{"compound": "scission of surface-bound CH2NH into surface-bound CH2 and NH on the Al/Co termination of CoAl(110)", "method": "r²SCAN+rVV10//rev-vdW-DF2", "remark": "the same calculation in rev-vdW-DF2 missed its lab check; the slab's lower magnetic state isn't used", "ETS − EIS, with the adsorbed reactant as initial state [eV]": 1.15, "ETS relative to the gas-phase reactant [eV]": -1.22}
{"compound": "isolated Ca⁰–Pd⁰ atom pair", "system": "head-on impact, CM-frame energies, lowest electronic state obtained", "method": "scalar-relativistic LDA", "remark": "not checked against measurements", "closest-approach distance at 1000 eV [Å]": 0.585, "closest-approach distance at 3000 eV [Å]": 0.3998}
{"compound": "wurtzite Al0.75Sc0.25N containing 25 at.% gallium relative to total cations", "system": "σ = 0, single SQS configuration, Al24Sc12Ga12N48", "method": "r²SCAN+rVV10", "remark": "this method missed its lab check", "ε∞,⊥": 5.07, "high-frequency dielectric constant parallel to the c axis": 5.26}
{"compound": "Cu", "space_group": "Fm-3m, cubic", "system": "Si-Cl complex formed by replacing two Cu atoms with one Si and one Cl, separated by 4.53 Å, their lattice sites by 4.37 Å, 2 host atoms adjacent to both, 108-site supercell", "method": "RPBE on rescaled r²SCAN geometries", "remark": "the same calculation in r2SCAN missed its lab check on indium's pairs in Cu and Ag", "binding energy Eb (positive values indicate an attractive interaction) [eV]": -0.023}
{"compound": "wurtzite AlN with 16.7% B on the cation sublattice, the B atoms filling neighboring basal planes in turn", "system": "variable-cell relaxation to zero stress, Al40B8N48 supercell", "method": "DFT-LDA", "static dielectric constant in the c-plane, strain-clamped": 8.90, "ε33^S (static)": 9.88}
{"compound": "HI on 1 ML fcc-site H preadsorbed on Ru(0001)", "system": "associative (non-dissociative) adsorption at 0.99 nm⁻²", "method": "vdW-DF2", "remark": "not checked against measurements", "adsorption energy (negative if bound) [eV]": -0.21}
{"compound": "the aqueous cleavage of the Si-O bond of Si(OH)3-OSO2OH (a cluster model of SiO2 in sulfuric acid) by OH⁻", "system": "3 further explicit waters, etchant at 1 mol/L, associative path", "method": "ωB97M-V/C-PCM//B3LYP-D4", "remark": "this method missed its lab check; the change with temperature is unreliable", "log₁₀(k_TST/s⁻¹) per bond (80 °C, [etchant] = 1 M)": 5.2}
{"compound": "polar orthorhombic (Pca21) Hf0.5Zr0.5O2", "system": "single-domain (001) epitaxial film at -2% in-plane biaxial strain, single Hf16Zr16O64 SQS, 1 ∥ long axis, 3 ∥ polarization defined relative to the fluorite phase", "method": "GGA-PBEsol", "remark": "not checked against measurements", "d33,eff of a clamped film along the film normal [pm/V]": -2.01}
{"compound": "Ti(NMe2)4 adsorbed on β-Si3N4(0001) with 6.0 F and 6.0 NH per nm²", "system": "associative (non-dissociative) adsorption at 0.67 nm⁻²", "method": "r²SCAN+rVV10", "min. nonbonded d(H···H), adsorbate-surface [Å]": 2.08, "maximum adsorption-induced Ti–N bond length change [Å]": 0.021}
{"compound": "clean Pt(111) surface", "system": "one impact of a neutral 6.8 eV Xe atom, incidence angle 30° from the surface normal, impact parameters 1.18 and 1.58 Å to two top-layer Pt atoms, slab at 0 K, at peak force on the projectile", "method": "r²SCAN", "remark": "not checked against measurements; one trajectory, not a mean", "E_pot relative to the resting slab plus the isolated projectile [eV]": 3.50}
{"compound": "wurtzite Al0.83Sc0.17N containing 4.17 at.% lutetium relative to total cations", "system": "σ = 0, single SQS configuration, Al38Sc8Lu2N48", "method": "HSE", "remark": "the same calculation in r2SCAN+rVV10 missed its lab check", "ε∞,⊥": 4.54, "high-frequency dielectric constant parallel to the c axis": 4.71}
{"compound": "amorphous ternary oxide containing indium and zinc in a mole ratio of 2 to 1", "system": "O atom (bonded to 3 In and 1 Zn; 3.30 Å from the defect) at an O vacancy holding two H (charge +2; as one H on metal and a hydroxyl; the missing O was bonded to 4 In; nearest metals In at 2.1 Å, In at 2.2 Å, In at 2.7 Å, In at 3.1 Å and In at 3.5 Å)", "method": "r²SCAN", "remark": "not checked against measurements; a learned potential made the glass; without the cell's charged background, about 0.2 eV higher per unit of positive charge; with the core hole its sign may differ", "O 1s binding energy shift in the initial-state approximation, relative to the O mean in the pristine film [eV]": 0.09, "change in the atom's initial-state O 1s binding energy on introducing the defect [eV]": 0.27}
{"compound": "amorphous InGaZnO_x (In/Ga/Zn molar ratio 4/2/3)", "system": "O atom (neighbours Ga at 1.93 Å (which has 5 O), Zn at 1.93 Å (4 O), In at 2.13 Å (5 O); 3.11 Å from the defect) at an O vacancy holding two H (charge 0; as two H on metals; the missing O was bonded to 4 In; nearest metals In at 2.1 Å, In at 2.2 Å, In at 2.6 Å, In at 2.6 Å and In at 3.3 Å)", "method": "HSE06 ΔSCF on r²SCAN geometries", "remark": "not checked against measurements; a learned potential made the glass", "O 1s XPS binding energy shift vs. the mean over O atoms in the defect-free film [eV]": -0.73}
{"compound": "the gas-phase dissociative electron attachment e⁻ + SnF4(C2H4) → SnF4⁻ + C2H4", "method": "ωB97M-V//ωB97X-D3(BJ)", "remark": "not checked against measurements", "reaction threshold energy from thermochemistry at 0 K [eV]": -2.11}
{"compound": "the product complex of the gas-phase ligand exchange MoOF4 + Si2H6 → MoH(O)F3 + SiH3SiH2F", "system": "singlet", "method": "ωB97M-V//ωB97X-D3(BJ)", "remark": "not checked against measurements", "H − H(separated reactants) at 298 K [kJ/mol]": -42.7}
{"compound": "L12 TiPd3", "space_group": "Pm-3m", "method": "RPBE + Boltzmann transport with electron-phonon scattering", "remark": "the same calculation in r2SCAN missed its lab check on Hall coefficients for a constant mean free path", "low-field Hall coefficient R0 at T = 295 K [×10⁻¹⁰ m³/C]": 16.7, "lattice-scattering-limited Hall mobility at 295 K [cm²/Vs]": 110}